Computed values

Compound  Space group  System  Theory  Remark  Result
L12 PtAu3  -  -  AM05  doubtful  density of states within about 0.4 eV of the Fermi level 0.468 states/eV per atom
AlCu  P-1  -  PBEsol  -  density of states within about 0.4 eV of the Fermi level 0.210 states/eV per atom
LiBeIrCu  F-43m  -  SevenNet-l3i5 (machine-learned potential)  without LO-TO splitting  top optical phonon 568 cm-1
NbWSe2S2  P3m1  neutral v_Se (next to 3 W), 24 atoms per supercell  PBE+D3(BJ)  -  mean outward shift of the defect site's first shell of neighbours -0.056 Å; largest shift of a host atom 0.069 Å